{"formula": "trigonal europium cadmium phosphide (EuCd2P2)", "sg": "P-3m1", "xc": "vdW-DF-cx", "spin magnetic moment μS on the europium atom [μB]": 6.73}
{"formula": "LiEuPSe4", "sg": "Ama2", "xc": "BEEF-vdW", "spin magnetic moment μS on the europium atom [μB]": 6.86}
{"formula": "rock salt europium monoxide", "xc": "BLYP", "spin magnetic moment μS on the europium atom [μB]": 6.62, "experiment": "ordered moment = 6.9 μB (rock salt, for Eu)"}
{"formula": "cubic europium hexaboride", "sg": "Pm-3m", "xc": "r2SCAN0", "spin magnetic moment μS on the europium atom [μB]": 6.90}
{"formula": "EuOs4Sb12", "sg": "Im-3", "xc": "r2SCAN0", "spin magnetic moment μS on the europium atom [μB]": 6.99, "spin magnetic moment μS on the osmium atom [μB]": 0.00}
{"formula": "filled skutterudite EuRu4Sb12", "xc": "BLYP", "spin magnetic moment μS on the europium atom [μB]": 6.85}
{"formula": "zircon-type europium orthovanadate", "xc": "PBE+D3", "spin magnetic moment μS on the europium atom [μB]": 5.99}
{"formula": "monoclinic KEuGeS4", "sg": "P21", "xc": "PBE+D3", "spin magnetic moment μS on the europium atom [μB]": 6.37}
{"formula": "EuCdGeSe4", "sg": "Ama2", "xc": "revPBE", "spin magnetic moment μS on the europium atom [μB]": 6.84}
{"formula": "monazite europium phosphate", "xc": "rVV10", "spin magnetic moment μS on the europium atom [μB]": 6.04}
{"formula": "cubic europium", "sg": "Im-3m", "xc": "r2SCAN0", "spin magnetic moment μS on the europium atom [μB]": 7.34, "experiment": "Eu (bcc, Im-3m): ordered moment = 5.9 μB (for Eu, neutron diffraction)"}
{"formula": "orthorhombic europium gallium selenide (EuGa2Se4)", "sg": "Fddd", "xc": "GGA-PBE", "spin magnetic moment μS on the europium atom [μB]": 6.86}
{"formula": "orthorhombic europium(III) fluoride", "sg": "Pnma", "xc": "r2SCAN0", "spin magnetic moment μS on the europium atom [μB]": 5.91}
{"formula": "EuTiO3", "sg": "Pm-3m", "xc": "r2SCAN+rVV10", "spin magnetic moment μS on the europium atom [μB]": 6.67}
{"formula": "Li2EuGeS4", "sg": "I-42m", "xc": "r2SCAN+rVV10", "spin magnetic moment μS on the europium atom [μB]": 6.86}
{"formula": "EuIr2Si2", "sg": "I4/mmm", "xc": "BLYP", "spin magnetic moment μS on the europium atom [μB]": 6.67}
{"formula": "EuMnO3", "sg": "Pnma", "xc": "RPBE", "spin magnetic moment μS on the europium atom [μB]": 6.28, "spin magnetic moment μS on the manganese atom [μB]": 2.90}